DFT results

C2H5NO2 [P1, triclinic], external pressure of 4 GPa / mBEEF (remark: doubtful: it includes the strain energy of another functional's geometry) / enthalpy difference with respect to the P31 structure 1.87 meV/atom